Simulation summary

Calculations on the reaction O(surface) + H2S(g) → S(surface) + H2O(g) on initially bare (001)-oriented monoclinic WO3 with 0.9 × 10¹⁴ S atoms/cm² incorporated in place of O (1.08 nm² surface cell) with rev-vdW-DF2//r²SCAN+rVV10 (remark: not checked against measurements) yield a mean ΔE_rxn from zero up to this coverage of 0.08 eV.
With r²SCAN+rVV10, we obtain for a gain peak (mostly the rock of CH3 bonded to N; the lower in wavenumber of 2 such) in the infrared difference spectrum (after less before, reacting groups only, field normal to the surface, 20 cm-1 line width) of the step O-SiMe3* + Sn(NMe2)4 → O-Sn(NMe2)3* + SiMe3(NMe2) (earlier: SiMe3(NMe2) binds at O-H and loses NMe2 as HNMe2) on low-cristobalite SiO2(101) (single-silanol coverage: 4.9 nm⁻²) (cell area 1.6 nm²) (remark: not checked against measurements; the product may have lower forms) a per-cell gain in infrared absorption intensity, given as that of one equally tall line of 23 km/mol.
Calculations on ZrO2 (monoclinic, P21/c) with an S anion-site fraction of 1.56% (Zr32O63S periodic cell, no epitaxial constraint, relaxed lattice) with LDA (remark: not checked against measurements) yield a theoretical band-gap energy (counting any defect levels) of 2.85 eV.
With r²SCAN, we obtain for an O atom (bonded to 1 In and 3 Zn; 2.68 Å from the defect) at an O vacancy holding two H (charge +2; as one H on metal and a hydroxyl; the missing O was bonded to 1 In and 3 Zn; nearest metals Zn at 1.9 Å, Zn at 2.0 Å, In at 2.2 Å, Zn at 2.2 Å and Zn at 2.8 Å) in amorphous In-Zn oxide (In:Zn = 1:2) (remark: such values missed their lab check; a learned potential made the glass) a ¹⁷O quadrupolar coupling constant C_Q of -2.43 MHz and a quadrupolar asymmetry of 0.25.
With PBEsol on HSE06 geometries, we obtain for the (V_N + In_Ga) complex in wurtzite gallium nitride (charge 0, spin 1/2, about Cs symmetry, nucleus: N with 4 Ga at 1.93 to 1.95 Å, 1.95 Å from the atom with the most spin) an isotropic ¹⁴N hfcc of 34.5 MHz, an axial part b of the ¹⁴N hyperfine interaction (A∥ = a_iso + 2b) of 3.43 MHz, a ¹⁴N quadrupole coupling constant e²qQ/h of -0.03 MHz and a spin-up minus spin-down electron count in the atom's Voronoi cell of 0.080 electrons.
Calculations on the ligand transfer F* + SiCl4 → Cl* + SiFCl3, which hands Cl to a top Sc atom (originally bonded to 6 F) on ScF3(100) at its sixfold site (1.62 nm² cell) with transition-state theory on RPBE//r²SCAN+rVV10 (remark: r2SCAN+rVV10 missed its lab check on barriers; this method's largest rise lies between other states) yield a log10 of the rate in s⁻¹ at which a free site reacts over the barrier with the gas at 1 Torr, 150 °C of -9.4, a log10 of the rate in s⁻¹ at which a free site reacts over the barrier with the gas at 1 Torr, 250 °C of -7.5 and a log10 of the rate in s⁻¹ at which a free site reacts over the barrier with the gas at 1 Torr, 350 °C of -6.2.
Calculations on the elementary step CH3C(O)2CHC(O)O* + * → CH3C(O)2CC(O)O* + H* on Rh(100) with harmonic transition-state theory on r²SCAN+rVV10//rev-vdW-DF2 (remark: the same calculation in rev-vdW-DF2 missed its lab check on barriers) yield a log10 of the forward rate coefficient in s⁻¹ at 200 °C of 5.0, a log10 of the forward rate coefficient in s⁻¹ at 300 °C of 6.6, a log10 of the forward rate coefficient in s⁻¹ at 400 °C of 7.7 and a log10 k_b (s⁻¹ per site, unit coverages) at 300 °C of 5.6.
Calculations on gaseous TaCl3Br (name: bromotrichlorotantalum) with G0W0@ωB97X-D3(BJ)//ωB97X-D3(BJ) (remark: not checked against measurements) yield an E_B of occupied level 7 (numbered from the HOMO, degenerate levels grouped) of 13.1 eV, an E_B of occupied level 8 (numbered from the HOMO, degenerate levels grouped) of 13.4 eV, an E_B of occupied level 9 (numbered from the HOMO, degenerate levels grouped) of 13.7 eV, an E_B of occupied level 10 (numbered from the HOMO, degenerate levels grouped) of 13.9 eV, an E_B of occupied level 11 (numbered from the HOMO, degenerate levels grouped) of 14.5 eV and an E_B of occupied level 12 (numbered from the HOMO, degenerate levels grouped) of 24.1 eV.